Computed values

crystal & theory & remark & result \\
\hline
β-Ga2O3/β-Al1.5Ga0.5O3 on β-Al1.25In0.25Ga0.5O3(−201) & a dielectric-dependent hybrid + SOC & this method failed a lab check: barrier for holes & VBO (β-Ga$_2$O$_3$ relative to β-Al$_{1.5}$Ga$_{0.5}$O$_3$) 0.390 eV \\
La0.5Y0.5Al0.5Sc0.5O3/SrGeO3 on SrTiO3(001) & a dielectric-dependent hybrid + SOC & - & VBO (La$_{0.5}$Y$_{0.5}$Al$_{0.5}$Sc$_{0.5}$O$_3$ relative to SrGeO$_3$) -0.098 eV; theoretical band gap E$_g$ of La$_{0.5}$Y$_{0.5}$Al$_{0.5}$Sc$_{0.5}$O$_3$ 6.673 eV; theoretical band gap E$_g$ of SrGeO$_3$ 2.206 eV \\
La0.5Bi0.5Sc0.5In0.5O3/KNbO3 on PbHf0.75Sn0.25O3(001) & a dielectric-dependent hybrid + SOC & - & VBO (La$_{0.5}$Bi$_{0.5}$Sc$_{0.5}$In$_{0.5}$O$_3$ relative to KNbO$_3$) 0.384 eV; theoretical band gap E$_g$ of La$_{0.5}$Bi$_{0.5}$Sc$_{0.5}$In$_{0.5}$O$_3$ 4.017 eV; theoretical band gap E$_g$ of KNbO$_3$ 2.694 eV \\
AlAs$_{0.75}$P$_{0.25}$/Zn$_{0.0625}$Mg$_{0.9375}$S$_{0.5}$Se$_{0.5}$ heterojunction, pseudomorphic on In$_{0.0625}$Al$_{0.9375}$As(110) & HSE06 + SOC & - & VBO (AlAs$_{0.75}$P$_{0.25}$ relative to Zn$_{0.0625}$Mg$_{0.9375}$S$_{0.5}$Se$_{0.5}$) 1.632 eV; theoretical band gap E$_g$ of AlAs$_{0.75}$P$_{0.25}$ 1.948 eV; theoretical band gap E$_g$ of Zn$_{0.0625}$Mg$_{0.9375}$S$_{0.5}$Se$_{0.5}$ 3.762 eV \\